DFT results

Compound, Space group, Theory, Remark, Electronic thermal conductivity by Wiedemann Franz at 300 K [W/(m K)], Bulk over shear modulus, Longitudinal sound speed [km/s], Transverse sound speed [km/s], Mean sound speed [km/s], Debye temperature [K], Minimum lattice thermal conductivity [W/(m K)]
Sc4Ir7Ge6, Im-3m, r2SCAN, "metallic, and in good metals electrons carry most of the heat", 13, 1.72, 5.34, 3.05, 3.39, 402, 1.0